Simulation summary

When Mg2Ni7 in C2/m is calculated with DFT-PBEsol (remark: the magnetic order is undecided), the net spin moment is 0.19 Bohr magnetons per atom.
When triclinic CuVP2S6 in P1, triclinic is calculated with r2SCAN+rVV10, the net spin moment is 0.20 Bohr magnetons per atom.
We ran DFT (r2SCAN) on trigonal Sc2O3 (scandium sesquioxide) in P-3m1, trigonal and found that its net spin moment is 0.00 Bohr magnetons per atom.
We ran r2SCAN+rVV10 on monoclinic BaSrSiO4 in P21/m, monoclinic and found that its net spin moment is 0.00 Bohr magnetons per atom.